compound	symmetry	case	method	result
NiAsO₃	P3̄1m	temperature: 300, grain: 50	r2SCAN+U	share of the heat-carrying phonons' scattering that is by four-phonon collisions at 300 K by the Boltzmann equation in r2SCAN+U 3.1 %; free path beyond which half of the heat is carried at 300 K by the Boltzmann equation in r2SCAN+U 88.6 nm; share of the lattice thermal conductivity in r2SCAN+U at 300 K that is left in grains of 50 nm 40 %
MnSn2O6	Pbcn	temperature: 300	r2SCAN+U	share of the heat-carrying phonons' scattering that is by four-phonon collisions at 300 K by the Boltzmann equation in r2SCAN+U 2.0 %; free path beyond which half of the heat is carried at 300 K by the Boltzmann equation in r2SCAN+U 132.3 nm